{"formula": "AuLaTe2", "sg": "P-42_1m", "xc": "r²SCAN+rVV10", "shortest Au–Te distance [Å]": 2.94, "shortest La–Te distance [Å]": 3.05}
{"formula": "Rh2RuCr3", "sg": "P4/mmm", "xc": "r2SCAN meta-GGA", "shortest Cr–Rh distance [Å]": 2.65, "shortest Cr–Ru distance [Å]": 2.65}